{"formula": "cubic ordered In₀.₇₅Al₀.₂₅As", "sg": "P4̄3m", "case": "hafnium replacing aluminum (Hf(Al)), ordered alloy, at the chemical-potential limit that minimizes the defect formation energy, μ_Hf = -1.63 eV and μ_Al = -0.49 eV referenced to the elements", "xc": "r²SCAN+rVV10 with HSE06 band edges + a hydrogenic model with r²SCAN's band mass", "remark": "not checked against measurements", "formation energy at the VBM for charge state 0 [eV]": 1.77}
{"formula": "amorphous InGaZnO₄", "case": "O atom (neighbours Ga at 1.82 Å (which has 4 O), In at 2.10 Å (4 O), In at 2.11 Å (6 O)), no defects, quench #7, broadening = 1 eV, energy calibrated to expt. ZnO peak", "xc": "r²SCAN with half a core hole", "remark": "such values missed their lab check; a learned potential made the glass", "O K-edge onset energy (σ = 0.25 Mb) [eV]": 532.01, "center of gravity of the O K-edge absorption from 528 to 548 eV [eV]": 538.70, "O K-edge XAS peak position (1st of 4 peaks) [eV]": 533.9, "O K-edge absorption peak energy (2nd of 4 peaks) [eV]": 537.1, "oxygen K-edge NEXAFS peak position (3rd peak out of 4) [eV]": 538.8, "energy of the 4th of 4 peaks in the oxygen K-edge X-ray absorption spectrum [eV]": 545.5}
{"formula": "trigonal ditungsten carbide", "sg": "P3̄1m", "case": "silver replacing tungsten (Ag(W))", "xc": "optB86b-vdW on r²SCAN geometries", "remark": "not checked against measurements", "defect formation energy of dissolved Ag, chemical potentials fixed by bulk Ag and bulk W [eV]": 2.46}
{"formula": "formation of [Co(NH₃)₅(H₂O)]²⁺ from [Co(NH₃)₄(H₂O)₂]²⁺ and NH₃ in aqueous solution with release of H₂O", "xc": "LC-ωPBE-D3(BJ)/SMD//B3LYP-D4 with no outer waters", "remark": "the same calculation in ωB97M-V/SMD missed its lab check; the method's mean absolute error on like measurements is 8.8 log units", "log K for binding at 25 °C": 3.6}